First-principles data

Task: estimate the r2SCAN result for rhombohedral ordered Sn0.4Si0.2Ge0.4 (R3m, #160).
Answer: electronic density of states near the Fermi level (within about 0.4 eV) 0.046 states/eV per atom, maximum phonon frequency at Γ (simulation cell) 381.1 cm^-1 and excess enthalpy over a mechanical mixture of R3m Sn2Si3 and R3m Sn2Ge3 1.461 meV/atom

Q: What does HSE06 give for hexagonal SnCuZr (P63mc, #186)?
A: The electronic density of states near the Fermi level (within about 0.2 eV) is 0.370 states/eV per atom, the G_H is 70.07 GPa, the Hill Young's modulus E_H is 174.7 GPa, the C11 is 217.4 GPa, the C12 is 77.24 GPa and the C13 is 72.29 GPa.

Task: estimate the HSE06 result for cubic TiMg6O8 (Fm-3m, #225) (uniaxially strained by +1.5% along [001]).
Answer: minimum optical phonon frequency ω_min at the Γ point (imaginary modes negative) 183.4 cm^-1

Q: What does HSE06 give for rhombohedral Al4NiPtRh2 (R-3m, #166)?
A: The electronic density of states near the Fermi level (within about 0.2 eV) is 0.447 states/eV per atom.

Q: What does HSE06 give for orthorhombic Ca3SiO (Imma, #74) (under biaxial strain of -1% in the (001) plane)?
A: The largest Ca–ligand distance in the first coordination shell is 2.354 Å and the perpendicular strain ε_⊥ along the (001) normal is 0.481 %.

Q: What does r²SCAN+rVV10 give for Ga8P4As3Sb (P3m1)?
A: The formation energy per atom is -0.4 eV per atom.

Q: What does HISS give for monoclinic CdAg2SiSeTe3 (Cm, #8) (under biaxial strain of -1.2% in the (100) plane)?
A: The volume per atom is 29 Å^3/atom.

Task: estimate the HSE06 result for tetragonal PtRhHfSi (I-4m2, #119).
Answer: electronic density of states near the Fermi level (within about 0.2 eV) 0.447 states/eV per atom and average Fermi velocity 4.393 10⁵ m/s